Simulation summary

According to N12-SX, orthorhombic CsAlSe₂ (110) (Ama2, no. 40) (11.0-Å-thick slab) has a theoretical smallest direct gap of 3.329 eV.

According to HSE12, a 2D sheet of monoclinic ordered Hf₀.₅Zr₀.₅S₁.₇₅Se₀.₂₅ (Cm, no. 8) (1-layer slab) (remark: doubtful: the k-mesh, or the interpolation on it, may be too coarse) has a theoretical smallest direct gap of 2.218 eV.